With HSE06 hybrid DFT, we obtain for AlBN2 [P-4m2] a theoretical band gap of 4.40 eV.
Calculations on ordered Sc0.5Al0.5N [I4_1/amd] (P = 4 GPa) with RS-DDH yield a theoretical band gap of 1.92 eV.
With GW (G₀W₀@PBE), we obtain for cubic potassium tantalate a theoretical band gap of 3.40 eV. As measured, KTaO3 (Pm-3m) has a band gap of 3.5 eV (perovskite, approximate).
Calculations on Sc4Zr2Al2ON [I4/mmm] (same cell size and shape as Sc4Zr2In2ON) with r2SCAN meta-GGA yield a theoretical band gap of 0.00 eV.
With TPSSh, we obtain for strontium gallium tantalate [C2/m] a theoretical band gap of 5.11 eV.
Calculations on ordered Mg0.75Cd0.25S0.25Te0.75 [R3m] with HSE06 hybrid DFT yield a theoretical band gap of 2.47 eV.
With DD-r2SCANH, we obtain for ordered In0.75Al0.25P0.5As0.5 [Amm2] a theoretical band gap of 1.49 eV.
Calculations on ZrFe4Au [F-43m] ((001) biaxial strain, ε = -1%) with HISS yield a theoretical band gap of 0.00 eV.
With TASK, we obtain for ordered Mg0.25Hg0.25Zn0.5Se [P3m1] (same cell size and shape as MgHgZn2S4) a theoretical band gap of 2.10 eV.
With DFT (PBEsol), we obtain for Be2Si2P3Bi [C2] a theoretical band gap of 0.26 eV.
With ωB97X, we obtain for Al4NP3 [P-4m2] (same cell size and shape as Ga4NP3) a theoretical band gap of 6.46 eV.
With HSE06 hybrid DFT, we obtain for ordered Na0.5Li1.5SrSe2 [Cm] a theoretical band gap of 3.84 eV.